## NbWS₄ [Pm], nanosheet, 2-layer slab
PBE+D3(BJ) results
cleavage energy: 0.6 J m⁻²

## HfSn₂SSe₅ [Cm], nanosheet, number of layers: 1
HSE06@PBE results
remark: doubtful
electron affinity (EA): 5.3 eV

## wurtzite AgBr(112̄0) [P6₃mc], 13.1 Å thick layer
DFT-PBE results
electron affinity (EA): 4.6 eV
experiment: AgBr (Fm-3m): electron affinity = 3.5 eV

## TaWS2Se2 [P3m1], neutral Ta vacancy, 24-atom cell, from the pure elements
PET-OMAD-S (machine-learned potential) results
remark: doubtful: it includes the strain energy of another functional's geometry
E_f: 4.7 eV

## Te₃MoO₁₂ [P4/mmm]
DFT-PBE results
remark: doubtful: it includes the strain energy of another functional's geometry
heat of formation: -0.7 eV atom⁻¹

## HfTi₂Si₃C₆(010) [Cm], 14.5 Å thick layer
DFT-PBEsol results
ionisation energy: 4.2 eV

## Mg₂Pt₂TiMnO₈ [C2/m]
DFT-PBEsol results
volume: 12 Å3/atom

## CrAu₃ [Pm3̄m]
SevenNet-0 (machine-learned potential) results
polycrystalline longitudinal sound velocity: 2.863 km s⁻¹
polycrystalline transverse sound velocity: 0.499 km s⁻¹
Debye temperature from elastic constants: 65.50 K

## Na₄Ta₃SbO₁₂ [P1̄]
DFT-PBE results
volume: 12 Å3/atom

## Hf4ZrC5 [C2/m], (100) surface, 14.1 Å film
DFT-PBEsol results
density of states N(E) averaged over approximately EF ± 0.2 eV: 0.381 states/eV per atom

## K₃GaP₂(110) [C2/c], 14.6 Å thick layer
optB88-vdW results
electron affinity (EA): 2.6 eV

## LaFeGe3 [I4mm], (100) surface, 4.3 Å film
DFT-PBEsol results
electron work function: 4.1 eV